Simulation summary

* HfRb4Te4 (space group I-42m), (110) surface plane, 5.2 Å thick film: DFT (r2SCAN) electron affinity (EA) 1.7 eV
* TaTlSe3 (space group Pnma), (001) surface plane, 22.1 Å thick film: r2SCAN+D3(BJ)-ATM electron affinity (EA) 4.8 eV
* Al2GaIn2As5 (space group Imm2), (010) surface plane, 4.1 Å thick film: DFT (r2SCAN) electron affinity (EA) 3.7 eV
* AlPSiS, sheet: DFT-PBEsol (remark: doubtful) electron affinity (EA) 4.4 eV